Compound, System, Method, Remark, r(C-H) [Å], Internuclear distance of the carbon-carbon bond [Å], Height z (z = 0 at the top heavy atom of the adsorbate-free surface) [Å]
"Mo(110), with half a layer of O in threefold hollows (2×1)", "C atom (in C2H5O; bonded to 3 H and C) of reacted Si(OEt)4 (split into C6H15O3Si (on Mo and O) and C2H5O (on Mo)), coverage 0.89 per nm²", r2SCAN+rVV10, other products may be lower, 1.09, 1.51, 2.3